Formula	Symmetry	System	Method	Remark	Result
OH on fluorinated β-phase Ga$_{2}$O$_{3}$(010) with terminal and bridging F densities of 2.9 and 8.7 nm⁻²	-	molecular adsorption, coverage 0.73 nm⁻²	r2SCAN+rVV10	not checked against measurements; the surface is metastable, as it has a lower form	adsorption energy (negative if bound) -1.47 eV
AlH2(N(CH3)3) adsorbed on Al-terminated θ-CuAl2(001)	-	-	rev-vdW-DF2	-	shortest Al-Cu distance (adsorbate Al, surface Cu) 2.58 Å; shortest bond from adsorbate Al to surface Al 2.69 Å; shortest H-Al distance (adsorbate H, surface Al) 1.76 Å; Al–N bond distance in the adsorbate 2.12 Å; C–N bond distance in the adsorbate 1.48 Å; maximum Al–H bond distance in the adsorbate 1.80 Å
SiHCl$_{3}$* dissociation to SiHCl$_{2}$* + Cl* at the (0001) surface of ruthenium	-	-	RPBE//rev-vdW-DF2	it probably has a faster way to split; the saddle is mainly another motion than the bond's breaking; further bonds break past the saddle	transition-state energy relative to the gas-phase reactant 1.02 eV
Ni$_{3}$Si (trinickel silicide)	#221	Ni-site vacancy (VNi)	PBEsol + dilute-defect thermodynamics	the same calculation in r2SCAN missed its lab check on diffusion in compounds; uses lower magnetic states in which it wasn't relaxed	effective formation energy at 300 °C in the stoichiometric crystal 1.58 eV; E$_{f}$^eff (300 °C, 0.2 at.% excess Ni) 1.88 eV; E$_{f}$^eff (300 °C, 0.2 at.% excess Si) 1.29 eV
Si(001)–SiO$_{2}$ interface model 2	-	Si atom (bonded to 3 O at 1.61 to 1.62 Å and 1 Si at 2.43 Å; 1.3 Å from the defect's centre; 4.4 Å into the amorphous SiO2 from the interface) at an O vacancy (charge 0; 3.9 Å into the amorphous SiO2 from the interface) in a stack	PBEsol ΔSCF on HSE06 geometries	atoms' shifts narrowly missed their lab check; one small model of the interface; the frozen core made Si's shifts 12% too large in test molecules; includes this model's interface dipole	binding-energy shift of the Si 2p photoemission line from its mean position in the defect-free Si interior 3.01 eV; initial-state contribution to the Si 2p core-level shift relative to the mean line position inside the defect-free Si 1.13 eV; final-state relaxation part of the Si 2p chemical shift vs. the average line inside defect-free silicon 1.88 eV
(101) surface of α-cristobalite SiO$_{2}$ with a single-silanol density of 4.9 nm⁻²	-	N atom (in C6H18N3Sn; bonded to 2 C and Sn; accepting an H bond from O; one of 2 alike) of the adsorbed product of the step O-H* + Sn(NMe2)4 → O-Sn(NMe2)3* + HNMe2, surface coverage 0.61 nm⁻²	PBEsol ΔSCF on r2SCAN+rVV10 geometries	its lab check passed, but had no case like this; the product may have lower forms	BE(N 1s) relative to E$_{vac}$ of the surface prior to adsorption (single-line experimental calibration) 404.86 eV
gaseous TiCpCl	-	name: chloro(cyclopentadienyl)titanium	PBE0-D3(BJ)//ωB97X-D3(BJ)	the singlet is spin-contaminated, so the true gap is probably about twice this	E(singlet) − E(triplet) 0.32 eV
4H-SiC	P63mc	O on C's site, 4H polytype, hexagonal (h) C site, charge +2, no free-carrier scattering, 1e20 defects/cm³, 300 K, relaxation-time approximation	HSE06 (partly with r2SCAN force constants) + T-matrix and Boltzmann transport	the same calculation in r2SCAN missed its lab check on dopants that give free carriers; the defect's scattering is probably a little low	frequency at which the cumulative κ$_{L}$ reaches 50% of its total 3.3 THz; MFP below which phonons contribute 50% of the lattice thermal conductivity 1000 nm
(0001) surface of fluorinated α-Al$_{2}$O$_{3}$, 10.2 F atoms/nm²	-	reaction Al* + F* + HBr(g) → AlBr* + HF(g) at a top Al atom (originally bonded to 3 F and 3 O), restructured surface, 1.37 nm² supercell	rev-vdW-DF2//r2SCAN+rVV10	not checked against measurements; the starting site has a lower form; the surface has many rebuilt forms, and lower ones may exist	ligand uptake energy (negative = exothermic) 0.26 eV
dissociative attachment process e + MoH$_{2}$Cl → H + MoHCl⁻ in the gas phase	-	-	B2GP-PLYP-D3(BJ)//ωB97X-D3(BJ)	not checked against measurements	minimum energy thermochemically required for the reaction at 0 K 0.66 eV
gas-phase reaction Hf(N(CH3)2)3Cp + HOSiH2OSiH2OH → Hf(OSiH2OSiH2OH)(N(CH3)2)3 + CpH	-	path: proton relay through the neighboring OH; second reactant: a molecular model of a pair of neighbouring silanols; surface modeled: silica	transition-state theory with Eckart tunneling on ωB97M-V//ωB97X-D3(BJ)	not checked against measurements; the direct proton transfer may be lower	log10 of the per-collision reaction probability at 100 °C in the high-pressure limit -19.9; log10 of the per-collision reaction probability at 200 °C in the high-pressure limit -17.6; log10 of the per-collision reaction probability at 300 °C in the high-pressure limit -16.0; log10 of the per-collision reaction probability at 400 °C in the high-pressure limit -14.8
oxygen vacancy in amorphous In–Ga–Zn–O (In:Ga:Zn = 3:2:1)	-	174-atom model no. 1, E$_{F}$ = E$_{CBM}$, chemical potential from ½O$_{2}$	DD-PBE0	a learned potential made the glass; not checked against measurements; the highest saddle's energy is only estimated	ΔE$_{f}$(min) + ΔE$_{m}$(long-range) for charge state +2 4.35 eV
Si0.5Ge0.5(100)-(2×1), with one H on each dimer atom	-	reaction Si-H* + SiH2Cl2 → Si-Cl* + SiH3Cl, 1.22 nm² cell	r2SCAN+rVV10	one random arrangement of the alloy	d$_{TS}$(Si–Cl) of the bond formed in the reaction 2.66 Å; d$_{TS}$(Si–H) of the bond formed in the reaction 1.59 Å; Si–H separation at the saddle point for the bond that breaks 1.68 Å; lower bound on the imaginary frequency of the transition state 127 1/cm
ordered Sc$_{0.125}$Al$_{0.875}$N	#8	substitutional B impurity at the N site (BN), atomically ordered alloy, substitution at the 2a Wyckoff site, 4 neighbouring Al atoms, average site–Al distance 1.94 Å	HSE06	the host's gap may be too narrow	(4+/+) CTL above the VBM 1.69 eV; (4+/+) CTL below the CBM 3.69 eV; (+/0) CTL above the VBM 1.99 eV; donor ionization energy (+/0) 3.38 eV; acceptor ionization energy (0/−) 2.67 eV; (0/−) CTL below the CBM 2.70 eV
Si(100)-(2×1), with one NH2 and one H on each dimer, and every NH2 on the same side of the row	-	recoil ejection of SiH from the surface, outward momentum normal to the surface imparted to the entire SiH moiety, attached via 3 Si–Si bonds with its Si lying 2.28 Å beneath the topmost atom, 1.18 nm² simulation cell, 0 K	PBEsol on r2SCAN geometries	the same calculation in r2SCAN missed its lab check on differences between elements' cohesive energies	neutral SiH removal energy at frozen geometry 7.05 eV
neutral loss of PF$_{3}$ on electron ionization of gaseous RhH(PF$_{3}$)$_{4}$ (products: RhH(PF$_{3}$)$_{3}$⁺ + PF$_{3}$ + 2 e⁻)	-	-	B2GP-PLYP-D3(BJ)//ωB97X-D3(BJ)	not checked against measurements	minimum energy thermochemically required for the reaction at 0 K 10.17 eV
gas-phase ion-pair formation e⁻ + PbMe2 → PbMe⁺ + CH3⁻ + e⁻	-	-	PBE0-D3(BJ)//ωB97X-D3(BJ)	not checked against measurements	minimum energy thermochemically required for the reaction at 0 K 8.68 eV
conversion of adsorbed Rh(C$_{2}$H$_{5}$)(CO)$_{2}$ and adsorbed hydrogen into adsorbed Rh(CO)$_{2}$ and adsorbed C$_{2}$H$_{6}$ on Rh(111)	-	-	harmonic transition-state theory on r2SCAN+rVV10//rev-vdW-DF2	the same calculation in rev-vdW-DF2 missed its lab check on barriers; the slab's lower magnetic state isn't used	lg(k$_{f}$/s⁻¹) at 200 °C, site-normalised, unit coverages -0.1; lg(k$_{f}$/s⁻¹) at 300 °C, site-normalised, unit coverages 2.5; lg(k$_{f}$/s⁻¹) at 400 °C, site-normalised, unit coverages 4.4; log10 of the reverse rate constant in s⁻¹ at 300 °C, per site at unit coverages 3.5
amorphous In2O3	-	In atom (with a share of the trapped electrons; neighbours O at 2.12, 2.17, 2.23 and 2.30 Å; nearest metal In at 3.02 Å; 2.59 Å from the defect) at interstitial H (charge -1; as a hydroxyl; nearest metals In at 2.6 Å, In at 2.7 Å, In at 2.7 Å, In at 2.8 Å and In at 2.9 Å)	r²SCAN	not checked against measurements; a learned potential made the glass; it may ionize in a larger cell; metals trap two of the electrons, and in HSE06 such forms are almost never as stable as charge +1; without the cell's charged background, about 0.2 eV higher per unit of positive charge; with the core hole its sign may differ	initial-state In 1s core-level binding energy shift relative to the In average in the defect-free film 0.33 eV; initial-state ΔBE(In 1s) vs. the same atom without the defect 0.27 eV
InGaZnO$_{4}$ (amorphous, low density, 5.24 g/cm³)	-	O atom (bonded to 1 Ga and 2 Zn at 1.88 to 2.01 Å), pristine structure from quench run 2	HSE06 on r2SCAN geometries	such values missed their lab check; a learned potential made the glass	¹⁷O quadrupole coupling C_Q (eQV_zz/h) 3.27 MHz
polar orthorhombic (Pca21) HfO2 with La on 6.25% of the cation sites and Nb on 6.25% of the cation sites	-	(001) film at -2% biaxial strain, one quasi-random Hf28La2Nb2O64 cell, single domain, axis 1 the long one and 3 along the polarization as counted from fluorite	GGA-PBEsol	not checked against measurements	stress-form piezoelectric constant (e33) -0.90 C m⁻²; stress-form piezoelectric constant (e31) -1.01 C m⁻²; stress-form piezoelectric constant (e32) -1.35 C m⁻²; stress-form piezoelectric constant (e15) -0.02 C m⁻²; stress-form piezoelectric constant (e24) 0.93 C m⁻²
conversion of adsorbed CH$_{2}$CH and adsorbed oxygen into adsorbed C$_{2}$H$_{2}$ and adsorbed OH on Ir(211)	-	-	harmonic transition-state theory on RPBE//rev-vdW-DF2	-	lg(k$_{f}$/s⁻¹) at 200 °C, site-normalised, unit coverages -10.5; lg(k$_{f}$/s⁻¹) at 300 °C, site-normalised, unit coverages -6.5; lg(k$_{f}$/s⁻¹) at 400 °C, site-normalised, unit coverages -3.7; log10 of the reverse rate constant in s⁻¹ at 300 °C, per site at unit coverages -4.5
cubic aluminium antimonide	-	interstitial O atom ($\mathrm{O_{i}}$), q = -2, n$_{def}$ = 1 × 10²⁰ cm⁻³, no scattering by free carriers	r2SCAN + T-matrix and Boltzmann transport	this method missed its lab check on dopants that give free carriers; the defect's scattering is probably a little low	average rate of phonon scattering by defects at 0.5 THz from bond-stiffness changes alone 0.20 ns⁻¹; average rate of phonon scattering by defects at 1 THz from bond-stiffness changes alone 3.8 ns⁻¹; average rate of phonon scattering by defects at 1.5 THz from bond-stiffness changes alone 35 ns⁻¹; average rate of phonon scattering by defects at 2 THz from bond-stiffness changes alone 92 ns⁻¹; average rate of phonon scattering by defects at 3 THz from bond-stiffness changes alone 120 ns⁻¹
gas-phase reaction [B(NHMe)3]2 → 2 B(NHMe)3	-	-	CCSD(T)//PBE0-D3(BJ)	not checked against measurements; the dimer is a loose pair	ΔH_298K of dissociation 17.3 kJ/mol
reaction Ta((CH3)3CN)(N(CH3)2)* → Ta((CH3)3CN)* + N(CH3)2* on Al-terminated Al3Ta(110)	-	-	r2SCAN+rVV10//rev-vdW-DF2	the same calculation in rev-vdW-DF2 missed its lab check; an earlier saddle may be higher	intrinsic activation energy of the surface step, from the adsorbed reactant 1.30 eV
gaseous TiCl3(OH)	-	name: trichloro(hydroxo)titanium	ωB97X-D3(BJ)	-	Hirshfeld charge of the titanium atom 0.50 e; partial charge per Cl atom (Hirshfeld) -0.14 e; Hirshfeld charge on the hydroxyl group -0.09 e
amorphous Al$_{3}$O$_{3}$N network	-	one H2 molecule, deepest energy well in a single cell, centered 2.21 Å from the closest atom of the undisturbed matrix, with a closest contact of 2.04 Å between H and O	r2SCAN on r2SCAN+rVV10 geometries	not checked against measurements; a learned potential made the glass; for the intact gas, which may also react with the glass	gas insertion energy E$_{ins}$ (w.r.t. the free gas, negative for binding) 0.71 eV
CH$_{3}$NCH$_{2}$ on tetragonal MoSi$_{2}$(112) with Si termination	-	-	detailed balance with unit sticking on optB88-vdW//rev-vdW-DF2	the same calculation in rev-vdW-DF2 missed its lab check on binding energies	log10 k$_{des}$ (s⁻¹) at 200 °C 1.0; log10 k$_{des}$ (s⁻¹) at 300 °C 3.9; log10 k$_{des}$ (s⁻¹) at 400 °C 5.9
bare TiN(100) surface	-	ordered monolayer of the alkyne C6H10 (R-C≡CH → RCC* + ½ H2, R = butyl), Γ = 3.2 molecules nm⁻², 2/cell	rev-vdW-DF2	this kind of calculation missed its lab check; such tilts were far too large	mean chain tilt from the substrate normal 86.5 deg
amorphous InGaO_x (In/Ga = 1/5)	-	In atom (bonded to 5 O; 2.85 Å from the defect) at interstitial H (charge -1; as a hydroxyl; nearest metals Ga at 2.6 Å, Ga at 2.6 Å, In at 2.8 Å, Ga at 3.1 Å and Ga at 3.1 Å)	r²SCAN	such values missed their lab check, which had only other elements; a learned potential made the glass; metals trap two of the electrons, and in HSE06 such forms are almost never as stable as charge +1	¹¹⁵In nuclear quadrupole coupling constant (C_Q) 136 MHz; electric field gradient asymmetry parameter 0.08
gas-phase dissociation NHiPr⁺ (rearranged) → iPr⁺ + NH	-	parent molecule: isopropylaminyl radical	ωB97M-V//ωB97X-D3(BJ)	not checked against measurements	dissociation energy at 0 K 5.79 eV
C14 Laves phase ZrRe$_{2}$	-	r²SCAN geometry	LAK	-	average Fermi velocity 4.36 ×10⁵ m/s